Calculated properties

* ThIrBeSi2 (I4mm): PBEsol with the coupling to phonons Sommerfeld coefficient γ 4.97 mJ/(mol K²)
* monoclinic PbHgBr$_3$ (C2/m): r²SCAN, averaged at 300 K mean hole mass 2.04 mₑ
* hexagonal Mg$_3$InB$_4$ (P$\bar{6}$m2): a learned potential, on a structure that the potential relaxed and DFT didn't volume by a learned potential, on a structure that it relaxed and DFT didn't 12.44 Å³ per atom, formation energy by a learned potential, on a structure that it relaxed and DFT didn't -0.144 eV per atom, energy above rivals by a learned potential, on a structure that it relaxed and DFT didn't 11 meV per atom
* Ga4Al6Sn (I4/mmm): DFT-r2SCAN mean absorption of a small sphere in water from 700 to 1350 nm 0.7 μm² per μm³, mean absorption of a small sphere in water from 400 to 700 nm 2.3 μm² per μm³
* Y2MgCBr4 (R-3m), temperature: 300: Boltzmann equation in r²SCAN+rVV10 mean lattice thermal conductivity at 300 K by the Boltzmann equation in r2SCAN 5.13 W/(m K), mean width of the phonons, as a share of their frequency, in r2SCAN with dispersion forces at 300 K 2.1 %, share of the lattice thermal conductivity that is tunnelling between modes at 300 K by the Boltzmann equation in r2SCAN 5 %
* Li4TaB4 (P-3m1): DFT-r2SCAN density 3.60 g/cm³, energy above competing phases 1 meV/atom, cohesive energy 4.74 eV/atom, states at Fermi level 0.25 per eV per atom
* trigonal SrSn$_2$As$_2$ (P$\bar{3}$m1): DFT-HSE06 calculated least direct gap 0.27 eV
* rhombohedral Bi$_2$Po$_2$S (R$\bar{3}$m): r²SCAN+rVV10 net moment 0.00 μB/atom